DFT results

According to RPBE, an aluminum atom occupying a beryllium lattice site in Be4NiSi (F-43m, No. 216) (1 in every 16 substituted) (remark: doubtful: it includes the strain energy of another functional's geometry) has an energy of substitution of 1.48 eV.
According to DFT-PBE, the (100) surface of Pb5S2Se3 (I4/mmm) (6.4 Å film) has a work function of 4.23 eV.